Calculated properties

DFT (LDA) gives the (110) surface of bcc Fe (Im-3m) (9.9 Å film) a total magnetic moment per atom of 2.27 μB/atom. DFT (r2SCAN) gives a (001) film of NiFe (about 8 Å thick ({311} on the underlying cubic axes), with Mn for the outermost Fe) a total magnetic moment per atom of 2.04 μB/atom. rev-vdW-DF2 predicts that PbO-type FeTe has a total magnetic moment per atom of 0.99 μB/atom. DFT (PBE) predicts that a thin (100)-oriented layer of tungsten ruthenium oxide WRuO4 (film thickness ca. 10 Å, Miller indices {110} in the underlying tetragonal lattice, S substitution at the outermost O positions) has a total magnetic moment per atom of 0.12 μB/atom. DFT (PBE) gives a (001)-oriented α-Sr2CrO4 surface (I4/mmm) (t_film = 6.4 Å) a total magnetic moment per atom of 0.29 μB/atom. DFT (PBEsol) predicts that a (110) slab of titanium vanadium germanide TiVGe4 (F222) (t_film = 8.5 Å) has a total magnetic moment per atom of 0.15 μB/atom. DFT (PBEsol) gives VSe (P63/mmc) (remark: not the ground state) a total magnetic moment per atom of 1.03 μB/atom. DFT (PBEsol) gives Cu2Sb-type MnAlGe (P4/nmm) a total magnetic moment per atom of 0.61 μB/atom. When it is measured, the saturation moment per atom is 0.567 μB (Cu2Sb type, spontaneous moment). DFT (LDA) gives a two-dimensional (2D) nanosheet of zinc cobalt bromide Zn3CoBr8 a total magnetic moment per atom of 0.25 μB/atom. r²SCAN+rVV10 predicts that a two-dimensional (2D) nanosheet of Ca2FeO3Cl (P4/nmm) (2-layer) has a total magnetic moment per atom of 0.67 μB/atom. DFT (PBE) gives a (11-20)-oriented Tl2VCS surface (P-6m2) (t_film = 6.9 Å) a total magnetic moment per atom of 0.18 μB/atom. WC gives a sheet of VSnS4 a total magnetic moment per atom of 0.12 μB/atom. DFT (PBE) predicts that a thin (10-10)-oriented layer of manganese zinc telluride MnZnTe2 (around 11 angstroms thick, outermost tellurium swapped out for sulfur) has a total magnetic moment per atom of 1.08 μB/atom. DFT (PBEsol) gives a (001) slab of lithium iron oxide LiFeO2 (I41/amd) (t_film = 6.1 Å) a total magnetic moment per atom of 0.97 μB/atom. DFT (r2SCAN) predicts that a (100)-oriented RuCoGeSi surface (P21) (t_film = 9.2 Å) has a total magnetic moment per atom of 0.10 μB/atom. AM05 gives the titanium chromium molybdenum nitride TiCr2Mo3N6 (P-31m) a total magnetic moment per atom of 0.13 μB/atom. BLYP predicts that the Ru-Ga compound Ru3Ga (P63/mmc) has a total magnetic moment per atom of 0.17 μB/atom. PW91 gives a (111)-oriented L12 MnPt3 surface (Pm-3m) (t_film = 4.5 Å) a total magnetic moment per atom of 1.20 μB/atom. DFT (PBEsol) gives CoMnCTe (Pmn21) a total magnetic moment per atom of 0.56 μB/atom. HSEsol predicts that the manganese boride MnB2 (P6/mmm) (remark: not the ground state) has a total magnetic moment per atom of 1.00 μB/atom. As measured, it has a saturation moment per atom of 0.0833 μB (AlB2 type, bulk magnetic measurements). DFT (PBEsol) gives FeCo (Pm-3m) a total magnetic moment per atom of 2.21 μB/atom. In the lab, FeCo (Pm-3m) shows a saturation moment per atom of 2.4 μB (nearly complete atomic order). rev-vdW-DF2 gives a two-dimensional (2D) nanosheet of CdI2-type FeI2 (4-layer) a total magnetic moment per atom of 1.33 μB/atom. DFT (r2SCAN) gives a thin (111)-oriented layer of Ce-Sn compound CeSn3 (around 8 angstroms thick, outermost cerium swapped out for yttrium) a total magnetic moment per atom of 0.10 μB/atom. DFT (PBEsol) predicts that the cobalt nickel boride CoNiB (Fmmm) has a total magnetic moment per atom of 0.18 μB/atom. DFT (PBEsol) predicts that a (110)-oriented full-Heusler CrCo2Al surface (t_film = 4.0 Å) has a total magnetic moment per atom of 0.00 μB/atom. DFT (LDA) gives Fe3Ge (Pm-3m) a total magnetic moment per atom of 1.68 μB/atom. As measured, it has a saturation moment per atom of 1.65 μB (cubic). DFT (r2SCAN) predicts that NiClBr (R3m) has a total magnetic moment per atom of 0.67 μB/atom. PBE+D3(BJ) predicts that a two-dimensional (2D) nanosheet of hafnium zirconium vanadium selenide HfZrVSe6 (P3m1) (2-layer) has a total magnetic moment per atom of 0.21 μB/atom. WC gives a (110) slab of iron silicide Fe3Si (Fm-3m) (t_film = 7.8 Å) a total magnetic moment per atom of 1.50 μB/atom. DFT (PBEsol) predicts that the Mn-Fe compound MnFe5 (P2/m) has a total magnetic moment per atom of 1.87 μB/atom. LDA+U gives MnAlO2Cl2 (Pmm2) a total magnetic moment per atom of 0.67 μB/atom. DFT (r2SCAN) predicts that the Mn-Fe-Pt-Ni compound MnFePtNi9 (P4mm) has a total magnetic moment per atom of 1.14 μB/atom.